With r²SCAN+rVV10, we obtain for the reaction Hf-O + CH3OH → Hf-OCH3 + H-O of one molecule with one Hf-O bond in vitreous HfO$_{2}$ (at one 2.17 Å bond picked as typical, with the attacked Hf bonded to 7 O, and the leaving O to 4 Hf at angles of 101°, 106° and 130° to the bond, in the product) (remark: a learned potential made the glass; other bonds change too; the attacked bond doesn't fully break) a Bader atomic charge Q of the attacked hafnium centre of 2.66 e, a Bader charge on the leaving O atom of -1.32 e, a Bader charge of the oxygen from the molecule of -1.21 e and a partial charge (Bader) on the transferred H of 0.62 e.
With r²SCAN+rVV10, we obtain for the reaction Hf-O + H2O → Hf-OH + H-O of one molecule with one Hf-O bond in vitreous HfSiO$_{4}$ (at one 2.01 Å bond picked for a low transition state, with the attacked Hf bonded to 6 O, and the leaving O to 1 Si and 1 Hf at an angle of 103° to the bond, at the transition state) (remark: a learned potential made the glass; other bonds change too; the attacked bond doesn't fully break) a Bader atomic charge Q of the attacked hafnium centre of 2.59 e, a Bader charge on the leaving O atom of -1.46 e, a Bader charge of the oxygen from the molecule of -1.32 e and a partial charge (Bader) on the transferred H of 0.65 e.
With r²SCAN+rVV10, we obtain for the reaction Hf-O + HF → Hf-F + H-O of one molecule with one Hf-O bond in vitreous Hf$_{2}$Si$_{2}$O$_{5}$N$_{2}$ (at one 2.04 Å bond picked for a low transition state, with the attacked Hf bonded to 2 N and 3 O, and the leaving O to 3 Hf at angles of 100° and 143° to the bond, at the transition state) (remark: a learned potential made the glass; the attacked bond doesn't fully break) a Bader atomic charge Q of the attacked hafnium centre of 2.55 e, a Bader charge on the leaving O atom of -1.32 e, a Bader charge of the fluorine from the molecule of -0.78 e and a partial charge (Bader) on the transferred H of 0.74 e.
With r²SCAN+rVV10, we obtain for the reaction Hf-O + H2O → Hf-OH + H-O of one molecule with one Hf-O bond in vitreous HfAl$_{2}$O$_{5}$ (at one 2 Å bond picked as typical, with the attacked Hf bonded to 7 O, and the leaving O to 1 Al and 2 Hf at angles of 103° and 121° to the bond, before the molecule comes) (remark: a learned potential made the glass) a Bader atomic charge Q of the attacked hafnium centre of 2.61 e and a Bader charge on the leaving O atom of -1.42 e.